## CuCrTiO4 (P63, hexagonal)
r²SCAN+U results
remark: the magnetic order is undecided
largest atomic moment: 2.42 μB
magnetisation: 0.00 T
lead of parallel spins over the best other order: -17 meV per magnetic atom

## Li2Mn3Ga2Te8 (F222, orthorhombic)
r²SCAN results
largest atomic moment: 4.31 μB
magnetisation: 0.00 T
lead of parallel spins over the best other order: -11.8 meV per magnetic atom

## TlMg2OsO6 (P-31c, trigonal)
HSE results
largest atomic moment: 1.41 μB
magnetisation: 0.00 T
lead of parallel spins over the best other order: -40.2 meV per magnetic atom

## CrF3 (R-3c, rhombohedral)
r²SCAN+U results
largest atomic moment: 2.40 μB
magnetisation: 0.00 T
lead of parallel spins over the best other order: -7 meV per magnetic atom
measured: ordered moment 3 μB (rhombohedral VF3 type, for Cr, neutron diffraction)